At the transition-state theory on PBEsol level, a single Ru adatom at an A step (with a square microfacet), with Cu in every third site of its edge, of Ru(0001) (remark: the same calculation in r2SCAN+rVV10 missed its lab check on barriers; the added element's arrangement is assumed) shows a terrace diffusion hop rate per path at 25 °C of 0.0076 s⁻¹, a terrace diffusion hop rate per path at 100 °C of 6.7 s⁻¹, a terrace diffusion hop rate per path at 250 °C of 15000 s⁻¹ and a terrace diffusion hop rate per path at 400 °C of 1.1e+06 s⁻¹.

According to transition-state theory on optB88-vdW//r2SCAN+rVV10, the reaction [CHO2]* + MoO2Cl2 → Cl* + [CHO2]MoO2Cl at a full inhibitor layer of HCOOH (bound by HCOOH + OH* → CHO2* + H2O; 4.1 per nm²) on amorphous SiO2 film surface with an areal OH density of 4.1/nm² (1.45 nm² periodic slab, gas held at 10 Pa) (remark: not checked against measurements; one patch of a glass that a learned potential made; the slab has a lower form; with estimated vibrations) has a base-10 logarithm of the product desorption rate constant in s⁻¹ at 400 °C of 13.1.

At the r2SCAN+rVV10 level, the etch step (*Si)3Si• + SF4(g) → (*Si)3SiF + SF3(g) (the dangling bond taking F from SF4) on Si(111), with one F on each top Si atom (1.15 nm² cell) (remark: not checked against measurements) shows an adsorption energy of the reactant in the initial state, negative when bound of -0.36 eV, a net reaction energy including product desorption, relative to the separated reactants of -1.60 eV, an energy of reaction from the isolated reactants to the adsorbed products, without desorption of -1.77 eV and an energy change on desorption of the gaseous product of 0.16 eV.

At the DFT (r2SCAN) level, an O atom (neighbours Zn at 1.98 Å (which has 4 O), Zn at 1.99 Å (4 O), In at 2.08 Å (5 O), In at 2.38 Å (4 O); 3.69 Å from the defect) at an O vacancy holding one H (charge -1; as H on metal; the missing O was bonded to 3 In and 1 Zn; nearest metals In at 1.7 Å, Zn at 2.0 Å, In at 2.5 Å, In at 2.7 Å and In at 2.8 Å) in low-density amorphous InGaZnO4 (5.53 g/cm³) (remark: such values missed their lab check; a learned potential made the glass; it may ionize in a larger cell; metals trap two of the electrons, and in HSE06 such forms are almost never as stable as charge +1) shows a C_Q(¹⁷O) of 2.83 MHz and a quadrupolar asymmetry parameter ηQ of 0.24.

At the RPBE-D3//r2SCAN+rVV10 level, pyridine adsorbed on bare GaN(10-10) (intact molecule, surface coverage 1.01 nm^-2) (remark: not checked against measurements) shows an E_ads (negative for stable adsorption) of -1.44 eV.

According to PBEsol ΔSCF on r2SCAN+rVV10 geometries, an O atom (bonded to C and Hf, and to Al of the surface; O-C 1.42 Å, O-Hf 2.33 Å, O-surface Al 1.85 Å) of intact adsorbed Hf(OMe)4 on amorphous Al2O3 with 7.2 OH per nm² (coverage 0.90 per nm²) (remark: not checked against measurements; one small patch, and a learned potential made the glass; the surface is metastable, as it has a lower form; partly dissociated, with a bond stretched by over 18%; a bond of the surface opens) has an O 1s binding energy shift relative to O bonded to C and Hf in gas-phase Hf(OMe)4 of -0.37 eV.

At the r2SCAN-D4//ωB97X-D3(BJ) level, ion-pair production in the gas phase (e + WOBr4 → WOBr3⁺ + Br⁻ + e) (remark: not checked against measurements) shows a minimum energy thermochemically required for the reaction at 0 K of 6.60 eV.

At the DFT-PBEsol level, the band of the antisymmetric N-H stretch of weakly hydrogen-bonded NH2 bonded to Si (3 modes per cell) at the reacting site before the step N-H* + Hf(OMe)4 → N-Hf(OMe)3* + MeOH on β-Si3N4(0001) functionalized with NH2 at 6.0/nm² and NH at 6.0/nm² (1.5 nm² surface cell) (remark: such values missed their lab check in r2SCAN+rVV10) shows an ω_harm (intensity-weighted mean) of 3509 cm⁻¹.

At the DFT (r2SCAN) level, nitrogen hopping between interstitial positions in TiSi [Pnma] (highest TS for [010] diffusion, N coordination: 1 Si + 2 Ti) shows a lower local-mode energy ħω_⊥ of nitrogen transverse to the path (frozen host) of 56 meV and a higher vibrational energy ħω of N perpendicular to the migration path (host atoms fixed) of 108 meV.

At the HSE06 (relaxed in HSE06) level, interstitial Cl in amorphous In-Ga-Zn oxide (In:Ga:Zn = 4:1:1) (at a site where it rests at charge -1 as a chloride ion, with Cl bonded to Zn at 2.47 Å, In at 2.49 Å, In at 2.75 Å, In at 2.96 Å, Fermi level at the conduction band minimum, against ½Cl2) (remark: a learned potential made the glass; not checked against measurements; one site in one model) shows a formation energy in charge state -1 of 0.00 eV.

At the LAK level, Sr2Rh5B4 [Fmmm] (relaxed using the r2SCAN functional, a the shortest axis and c the longest) shows a vF (Fermi-surface average) of 4.33 ×10⁵ m/s.

At the DFT (r2SCAN) level, Zr on Hf's site next to interstitial H in monoclinic HfO2 [P21/c] (net spin 1 μB at charge 0 and 0 μB at charge -1, in a metastable form at charge -1) (remark: one charge is never the lowest (negative U); one charge would lose its carrier to a band; from an extrapolated curve; such values missed their lab check) shows an energy released on relaxing charge state -1 from the equilibrium geometry of charge state 0 to its own of 0.44 eV and a S (q = -1, from the q = 0 geometry) of 9.4.

At the HSE06 + Boltzmann transport with a constant relaxation time level, La3Pt3Bi4 [I-43d] (geometry optimized at the r²SCAN level) (remark: the same calculation in r2SCAN missed its lab check on Hall coefficients for a constant mean free path; without dispersion, so weakly bound layers or chains may lie too far apart) shows an ordinary RH at 295 K (low-field limit, negative if electron-like) of -14.4 ×10⁻¹⁰ m³/C.

At the r2SCAN+rVV10 level, Sr-doped m-Hf0.5Zr0.5O2 (P21/c), 9.38 cat% Sr, with 4.69% compensating O vacancies (fully relaxed, single Zr15Hf14Sr3O61 SQS) shows a mass per unit volume of 7.508 g cm⁻³ and an ω_eff of the polar phonons of 317 cm⁻¹.

According to rev-vdW-DF2, HBr* → Br* + H* on Br-precovered Mo(110) (3.6 Br atoms/nm²) (supercell area of 1.12 nm²) (remark: this method missed its lab check on clean surfaces' barriers; the saddle is mainly another motion than the bond's breaking) has a forward activation barrier from the adsorbed reactant of 0.02 eV and a reverse Ea relative to isolated adsorbed products of 2.34 eV.

At the PBEsol ΔSCF on r2SCAN+rVV10 geometries level, a Cl atom (in ClSi; bonded to Si) of reacted SiCl4 (split into ClSi (on W) and 3 × Cl (on W)) on clean (110) surface of tungsten (at a coverage of 0.88/nm²) (remark: not checked against measurements; other products may be lower) shows a Cl 2p3/2 BE shift (after adding the work function of the surface without adsorbates, reference: Cl attached to Si in SiCl4 vapor) of -2.62 eV.

According to hybrid DFT (HSE06), one Cl atom replacing one O atom in amorphous In-Ga-Zn oxide (In:Ga:Zn atomic ratio 1:1:4) (remark: a learned potential made the glass; not checked against measurements; some of its traps are shallow in r2SCAN, and may ionise in a larger cell) has a SD of the (+1/-1) CTL over sites of 0.26 eV.

At the ωB97X-D3(BJ) level, gaseous SiH3OCH3 shows a magnitude of the dipole moment of 1.22 D.

At the a collision-limit estimate on ωB97M(2)//PBE0-D3(BJ) level, the gas-phase reaction [V(OMe)4]2 → 2 V(OMe)4 (remark: not checked against measurements; a ground state's spin is unsure) shows a log10 of an upper bound on the high-pressure rate constant in s⁻¹ at 200 °C of 8.2, a log10 of an upper bound on the high-pressure rate constant in s⁻¹ at 300 °C of 10.2 and a log10 of an upper bound on the high-pressure rate constant in s⁻¹ at 400 °C of 11.6.

According to CCSD(T)//ωB97X-D3(BJ), gaseous CH2SiH3 (name: silylmethyl radical) (remark: not checked against measurements) has a first vertical ionization energy of 9.39 eV, an adiabatic ionisation potential (AIP) for forming the rearranged cation of 6.99 eV, a vertical electron affinity of 0.73 eV and a vertical detachment energy of the anion of 1.31 eV.

At the rev-vdW-DF2 level, the band of the antisymmetric C-H stretch of CH3 bonded to Si (6 modes per cell) at the reacting site after the step Si-H* + SiMe3(NMe2) → Si-SiMe3* + HNMe2 on 4H-SiC(0001), with one H on each top Si atom (1.0 nm² cell) (remark: the product may have lower forms) shows an ω_harm (intensity-weighted mean) of 3011 cm⁻¹.

At the a collision-limit estimate on CCSD(T)//PBE0-D3(BJ) level, the gas-phase reaction GaEt3(py) → GaEt3 + pyridine (py: pyridine) (remark: not checked against measurements) shows a log10 of an upper bound on the high-pressure rate constant in s⁻¹ at 200 °C of 9.0, a log10 of an upper bound on the high-pressure rate constant in s⁻¹ at 300 °C of 10.7 and a log10 of an upper bound on the high-pressure rate constant in s⁻¹ at 400 °C of 11.8.

According to rev-vdW-DF2, the reaction CHCHCHC* + O* → CCHCHC* + OH* on Rh(211) has a breaking C-H bond distance at the TS of 1.36 Å, a length of the forming H-O bond in the transition state of 1.25 Å, an imaginary frequency of the transition state (magnitude, rigid slab) of 1442 cm⁻¹, a net Bader charge of the adsorbate at the transition state of -1.14 e and an E_ZPE(TS) − E_ZPE(IS) of -0.14 eV.